DFT results

- Ru(0001) with an adatom, added Ru atom (originally bonded to 3 Ru) carrying 3 HCOO, 1.57 nm² cell: r²SCAN+rVV10 (remark: a state may be metastable; its electronic state is in doubt) Bader charge q of the ruthenium atom 0.67 e, Q_Bader(ligands, total) -1.89 e, displacement of the Ru atom away from the surface -0.05 Å, shortest ruthenium–surface bond length 2.38 Å, N_b(Ru–surface), remaining 3
- tetragonal strontium titanate, oxygen–strontium divacancy, charge state +1, S = 1/2, at the O site coordinated by 4 Sr and 2 Ti at an average distance of 2.49 Å, approximately C1 symmetry: DFT-HSE06 (remark: this charge is never the stable one; some of the distortion may be the host's own) total spin-up minus spin-down population of the O atoms 1.07 electrons, total spin-up minus spin-down population of the Sr atoms -0.01 electrons, total spin-up minus spin-down population of the Ti atoms -0.06 electrons
- gas-phase dissociative electron attachment e⁻ + Ru(cod)(CO)3 → Ru(CO)3⁻ + cod, cod: 1,5-cyclooctadiene: B2GP-PLYP-D3(BJ)//ωB97X-D3(BJ) (remark: not checked against measurements) thermochemical threshold E_th(0 K) 0.75 eV
- Si cluster model Si(SiH3)3-H undergoing Si-H oxidation by HOCl in water, concerted oxidation with 3 additional explicit waters, etchant concentration 1 mol L⁻¹: ωB97M-V/C-PCM//B3LYP-D4 (remark: this method missed its lab check; B3LYP-D4 and ωB97M-V disagree, so the saddle may be misplaced) Gibbs energy of activation at 25 °C taken as the largest increase from the reactants or any preceding minimum 152.8 kJ mol⁻¹, log10 of the reaction rate per bond in 1/s from the Eyring equation at 25 °C with 1 M etchant -14.0
- surface-bound SiIN(CH3)2 on silicon-terminated NbSi2(10-12): r²SCAN+rVV10//rev-vdW-DF2 (remark: the same calculation in rev-vdW-DF2 missed its lab check) formation energy, gas references CH4, NH3, SiH4, HI and H2 -0.65 eV
- fcc Ir(111)/TiC(001)/fcc Ir(111) junction with 4 atomic layers of rock-salt TiC, layers named in order from the bottom, domain matching 16:11:16 in surface cells, strain within 1.3%, close-packed rows offset in azimuth by 4° then 4° relative to the preceding layer, one lead twinned relative to the other: DFT-r2SCAN (remark: an idealized interface; a lower structure may exist) areal Bader charge density of the bottom Ir -1.6 e/nm², total Bader net charge of the TiC divided by cross-sectional area 3.2 e/nm², net sheet charge density of the upper Ir (Bader partitioning) -1.6 e/nm²
- substitutional F at the O site in amorphous InGaZnO4 quenched at 270 K/ps, defect charge +1, fluoride anion with one Ga–F bond of 1.92 Å and two Zn–F bonds of 2.16 and 2.17 Å: DFT-r2SCAN (remark: a learned potential made the glass) harmonic frequency of the defect's highest localized mode with the host clamped 421 cm-1, Bader effective charge of that F -0.80 e
- Si3Ge in the P-4m2 structure with 0.694% substitution of Si by In (2.5×10²⁰ cm⁻³), ordered alloy, periodic array of neutral dopants, site beside 2 Si and 2 Ge, at the undoped r2SCAN lattice, site symmetry mm2, no spin-orbit coupling: LAK on r²SCAN geometries (remark: not checked against measurements; another form is close in energy, and other methods may prefer it) doping-induced valence band edge shift (aligned at the host cores) 0.114 eV, retained spectral weight at the valence band maximum (VBM) 75 %, VBM weight on In 5.9 %, change in CBM energy due to doping, with the host atom cores as reference 0.016 eV, band-unfolding weight of the CBM state 99 %, indium character of the conduction band edge 0.4 %